DFT results

When Na6OSe2 (P-3m1, No. 164) is calculated with r²SCAN, the static dielectric constant is 14.
We ran PBEsol+SOC on Ir2Pt (P-3m1, No. 164) and found that its density of states within about 0.2 eV of the Fermi level is 1.119 states/eV per atom.
When Cd2SeTe3Zn2 (Cm, No. 8) is calculated with PBEsol, the formation energy is -0.4 eV/atom.
We ran BEEF-vdW on Ti8Ni2AgPd (I4/mmm) and found that its volume is 16 Å³/atom.
When AlCdN3Si (P21, No. 4) is calculated with HSE06, the computed band gap is 3.3 eV.
We ran PBEsol on chromium diarsenide (C2/m, No. 12) (+4.5% uniaxial strain along [001], other dimensions held) and found that its density of states within about 0.2 eV of the Fermi level is 0.413 states/eV per atom, its energy relative to the unstrained cell is 23.17 meV/atom and its uniaxial stress, positive in tension is 10.70 GPa.
We ran mTASK on IO2SbSn (I4mm, No. 107) and found that its mean electron effective mass is 0.33 m_e.
When LiSbSr (P4/nmm, No. 129) is calculated with PET-MAD-S 1.6 (machine-learned potential) (remark: without LO-TO splitting), the highest zone-center phonon frequency is 352 cm-1.
When MoN3V2 (R32, No. 155) is calculated with r²SCAN, the density is 7.353 g/cm³, the mean distance to the nearest neighbour is 2.076 Å, the lattice constant a is 4.818 Å, the lattice constant c is 8.083 Å and the mean distance from the V site to its 6 nearest neighbours is 2.092 Å.
We ran LDA on Cl6Na2SnSr (R3, No. 146) and found that its volume is 26 Å³/atom.
We ran r2SCAN+rVV10 on MoS2Se2Sn (Pm, No. 6) and found that its mean distance from the Mo site to its 6 nearest neighbours is 2.500 Å.
When AlGa2InP4 (P-4m2, No. 115) (+1% biaxial strain in the (001) plane) is calculated with r2SCAN+D3(BJ), the volume is 22 Å³/atom.